Calculated properties

* clean Ge(111)-2×2 with adatoms, reaction Al(CH3)3(g) → Al(CH3)2* + CH3* (dissociative adsorption; Al(CH3)2 goes to the Ge rest atom and CH3 to the Ge adatom) at an adatom and the nearest rest atom (bare Ge and bare Ge), 1.66 nm² cell: transition-state theory on r2SCAN+rVV10 (remark: this method missed its lab check on barriers) lg(k/s⁻¹), adsorbed state → TS, at 300 °C 9.4, lg(k/s⁻¹), adsorbed state → TS, at 400 °C 9.8, lg(k/s⁻¹), adsorbed state → TS, at 500 °C 10.2
* amorphous SiO2 with 4.1 OH per nm², etch step (*O)3Si(OH) + HF(g) + NH3(g) → (*O)2SiF(OH) + *OH + NH3(g) (HF breaking the Si-O back bond, with NH3 as the proton's relay), at a site where one Si atom starts bonded to O at 1.59, O at 1.61, O at 1.64, O at 1.65 Å, 1.45 nm² cell: transition-state theory on rev-vdW-DF2//r2SCAN+rVV10 (remark: r2SCAN+rVV10 missed its lab check on barriers; one patch of a glass that a learned potential made; one site of one small amorphous model; the surface is metastable, as it has a lower form) log10 of the rate coefficient in s⁻¹ for crossing the activation barrier from the adsorbed state, 25 °C -2.9, log10 of the rate coefficient in s⁻¹ for crossing the activation barrier from the adsorbed state, 250 °C 3.7, log10 of the rate coefficient in s⁻¹ for crossing the activation barrier from the adsorbed state, 600 °C 7.2
* otherwise H-covered Si(001) with a (2×1) reconstruction, reaction Si3H8(g) → Si3H7* + H* (dissociative adsorption) at neighbouring atoms of two dimers in one row (bare Si and bare Si), 2.36 nm² surface cell: transition-state theory on HSE06-D3(BJ)//r2SCAN+rVV10 (remark: r2SCAN+rVV10 missed its lab check on barriers) lg(k/s⁻¹), adsorbed state → TS, at 1000 °C 11.7
* (0001) surface of β-Si3N4 terminated by NH2 (6.0 nm⁻²) and NH (6.0 nm⁻²), etch step (*N)ZrF3 + HF(g) + H2O(g) → *NH + H2O(g) + ZrF4(g) (HF breaking the last Zr-N back bond, with H2O as the proton's relay; once the site has reacted with 2 HF; Zr in place of the reacting Si atom; the site also has a dative bond to *NH2), 1.50 nm² surface cell: transition-state theory on RPBE//r2SCAN+rVV10 (remark: r2SCAN+rVV10 missed its lab check on barriers; a higher saddle may lie on the way) log₁₀[k(25 °C)/s⁻¹] for reaction from the adsorbed complex -6.6, log₁₀[k(250 °C)/s⁻¹] for reaction from the adsorbed complex 1.5, log₁₀[k(600 °C)/s⁻¹] for reaction from the adsorbed complex 5.8